With r²SCAN, we obtain for tetragonal Sc₄TiRh₅ in P4/mmm a reflectance at 450 nm of 36 %, a reflectance at 550 nm of 41 %, a reflectance at 633 nm of 52 % and a reflectance at 650 nm of 54 %. Calculations on tetragonal Sr₂PtZn₇ in P4̄m2 with r²SCAN yield a reflectance at 450 nm of 60 %, a reflectance at 550 nm of 72 %, a reflectance at 633 nm of 75 % and a reflectance at 650 nm of 76 %.